crystal, symmetry, case, functional, remark, Si-C bond distance at the defect in the 64-site cell with one k-point [Å], total spin magnetic moment [Bohr magnetons]
zinc-blende InP, F-43m, "C on P's site next to Si on In's site, charge 0, C3v symmetry", DFT (r2SCAN), further local modes may be missing, 1.895, 0